DFT results

With HSE06 ΔSCF on r2SCAN+rVV10 geometries, we obtain for a surface Hf atom (bonded to 5 O and 2 F, and to F of the adsorbate; 1.4 Å below the adsorbate-free surface's top heavy atom) beside intact adsorbed BF3 on fluorinated monoclinic HfO2(001), with 7.6 bridging F per nm² (coverage 0.95 per nm²) (remark: its lab check passed, but had no case like this; one of several forms of this termination; the surface is metastable, as it has a lower form; its calibration, in a metal, may not carry over; less sure for a transition metal in a compound) a core-level Hf 4f7/2 binding energy (from the vacuum level of the adsorbate-free surface, calibrated to one measured line) of 23.36 eV.